DFT results

LAK on r2SCAN geometries run on amorphous 1:2:1 indium-gallium-zinc oxide, In atom (with a share of the trapped electrons; neighbours O at 2.12, 2.17, 2.26 and 2.28 Å; nearest metal Ga at 2.64 Å; 1.74 Å from the defect) at an O vacancy (charge 0; the missing O was bonded to 1 In and 2 Ga; nearest metals Ga at 1.4 Å, In at 1.7 Å, Ga at 2.9 Å, Zn at 3.3 Å and Ga at 3.4 Å) (remark: such values missed their lab check, which had only other elements; a learned potential made the glass) finished: ¹¹⁵In quadrupolar coupling constant C_Q = -350 MHz, EFG asymmetry parameter η = 0.33
HSE06 + one-dimensional multiphonon theory run on β-Si3N4 (P63/m, no. 176), iron atom occupying a silicon lattice site (FeSi), M_tot = 4 μ_B at q = 0, M_tot = 5 μ_B at q = -1 (remark: the spin is unsure; may be a broken-symmetry spin state; from an extrapolated curve; near or past the s-wave limit, so it only shows fast capture; such values missed their lab check badly, and real capture can be far faster) finished: hole-capture cross section of the -1 charge state at room temperature, direct multiphonon process = 1.1e-13 cm², hole-capture cross section of the -1 charge state at 150 K, direct multiphonon process = 2.1e-13 cm², hole-capture cross section of the -1 charge state at 450 K, direct multiphonon process = 7e-14 cm², hole capture coefficient Cp at room temperature by direct multiphonon capture, initial charge state -1 = 1.2e-06 cm³/s, Ea of the hole-capture cross-section σp(T) around 300 K (initial charge state q = -1) = -0.03 eV
HSE06-D3(BJ)//r2SCAN+rVV10 run on clean Si(001)-2×1, reaction PH3(g) → PH2* + H* (dissociative adsorption) at neighbouring atoms of two dimers in one row (bare Si and bare Si), 2.36 nm² cell (remark: not checked against measurements) finished: adsorption energy of the reactant before it reacts (negative values mean binding) = -1.42 eV
r2SCAN run on quartz (SiO2) (P3221, no. 154), fluorine–phosphorus complex (FO–PSi), charge 0, C1 symmetry, local vibrational mode: the 3rd highest of 3, mostly of atoms other than the defect's P and F, in a phonon gap (remark: its lab check passed, but had no case like this) finished: ν_harm = 917 cm⁻¹
PBEsol run on (-111) twinning interface in monoclinic HfO2 (remark: not checked against measurements) finished: σGB (grain boundary energy) = 0.871 J m-2
r2SCAN+rVV10 run on one adsorbed Mo atom on an Cu(110) substrate (remark: this method missed its lab check on metal adatoms; the adatom is metastable, as it's lower once it enters or rearranges the surface; functionals disagree on its spin) finished: adsorption energy relative to the free atom (negative = bound) = -3.061 eV
RPBE run on C at the coincidence interface of Cu(111) with C-terminated 3C-SiC(-1-1-1), 1 solute per 0.72 nm², 13:9 surface unit cell match, twist angle 13.9°, SiC strain -1.4% and -1.4% (remark: not checked against measurements; an idealized interface, with no sites tried inside the SiC) finished: min E_seg vs. interstitial solute in bulk Cu (E_seg < 0: segregation favored) = -0.17 eV
r2SCAN+rVV10 run on gaseous diethoxy(methyl)silane (SiHMe(OEt)2), Si atom (bonded to H, 2 O and C), isolated gas-phase molecule finished: Si-H bond distance = 1.48 Å, Si-O bond distance = 1.64 Å, Si-C bond distance = 1.85 Å
DLPNO-CCSD(T)/CBS//B3LYP-D4 plus ωB97M-V/SMD solvation with no outer waters run on reaction of [WO3(OH)]⁻ with H4SiO4 in water to give [WO3(H3SiO4)]⁻ and H2O, ligand, in any protonation state: silicate (remark: not checked against measurements, and ωB97M-V/SMD's mean absolute error on binding constants is 8.1 log units) finished: logarithm of the equilibrium constant (log_10 K) at 25 °C = 1.4
LAK on r2SCAN geometries run on amorphous InGaZnO4 of low density (4.75 g/cm³), O atom (bonded to 3 In; 3.60 Å from the defect) at interstitial H (charge -1; as a hydroxyl; nearest metals Zn at 2.4 Å, In at 2.5 Å, Zn at 2.5 Å, Zn at 2.9 Å and Ga at 3.1 Å) (remark: such values missed their lab check; a learned potential made the glass; metals trap two of the electrons, and in HSE06 such forms are almost never as stable as charge +1) finished: ¹⁷O quadrupole coupling constant (C_Q) = 5.51 MHz
PBEsol ΔSCF on r2SCAN+rVV10 geometries run on rutile GeO2(110) fluorinated to 5.6 bridging and 5.6 terminal F atoms nm⁻², surface Ge atom (bonded to 4 O and 2 F; 1.9 Å below the surface's top heavy atom; one of 6 alike) (remark: its lab check passed, but had no case like this; a 3p hole stands in for the 3d one) finished: vacuum-referenced Ge 3d5/2 core-level binding energy calibrated against one experimental peak = 40.14 eV, binding energy offset of the germanium 3d5/2 photoemission peak from the substrate's own peak = 0.71 eV
RPBE ΔSCF on r2SCAN+rVV10 geometries run on bare (110)-oriented molybdenum surface, P atom (bonded to 3 H, and to Mo of the surface) of intact adsorbed PH3, adsorption density 0.89 nm⁻² (remark: not checked against measurements; at best metastable, as a reacted form is lower) finished: P 2p3/2 binding energy shift relative to P bonded to 3 H in gas-phase PH3, with the work function of the adsorbate-free surface added = -3.01 eV